Calculated properties

Within ωB97M-V//ωB97X-D3(BJ), gaseous GaHMe (name: hydrido(methyl)gallium) is found to have a Ga 4p contribution to the orbital from which the electron is removed in vertical ionisation of 46 %, a Ga 4s contribution to the orbital from which the electron is removed in vertical ionisation of 22 %, a H 1s contribution to the orbital from which the electron is removed in vertical ionisation of 12 %, a C 2p contribution to the orbital from which the electron is removed in vertical ionisation of 11 %, a fraction of the vertically ionized orbital outside the occupied free-atom shells of 8 % and an RMS radius of the orbital vacated by vertical ionization of 1.8 Å. Within ωB97M-V//ωB97X-D3(BJ), gaseous GaMe2(OH2) (name: aquadimethylgallium) is found to have a Ga 4p contribution to the orbital from which the electron is removed in vertical ionisation of 42 %, a Ga 4s contribution to the orbital from which the electron is removed in vertical ionisation of 23 %, a C 2p contribution to the orbital from which the electron is removed in vertical ionisation of 16 %, a H 1s contribution to the orbital from which the electron is removed in vertical ionisation of 6 %, a fraction of the vertically ionized orbital outside the occupied free-atom shells of 8 % and an RMS radius of the orbital vacated by vertical ionization of 1.9 Å. Within ωB97M-V//ωB97X-D3(BJ), gaseous GaHEt (name: ethylhydridogallium) is found to have a Ga 4p contribution to the orbital from which the electron is removed in vertical ionisation of 46 %, a Ga 4s contribution to the orbital from which the electron is removed in vertical ionisation of 21 %, a C 2p contribution to the orbital from which the electron is removed in vertical ionisation of 12 %, a H 1s contribution to the orbital from which the electron is removed in vertical ionisation of 11 %, a fraction of the vertically ionized orbital outside the occupied free-atom shells of 7 % and an RMS radius of the orbital vacated by vertical ionization of 1.8 Å. gaseous GaHBr (name: bromohydridogallium) was studied in ωB97M-V//ωB97X-D3(BJ), where its Ga 4p contribution to the orbital from which the electron is removed in vertical ionisation equals 31 %, its Ga 4s contribution to the orbital from which the electron is removed in vertical ionisation equals 28 %, its Br 4p contribution to the orbital from which the electron is removed in vertical ionisation equals 19 %, its H 1s contribution to the orbital from which the electron is removed in vertical ionisation equals 15 %, its fraction of the vertically ionized orbital outside the occupied free-atom shells equals 7 % and its RMS radius of the orbital vacated by vertical ionization equals 1.9 Å.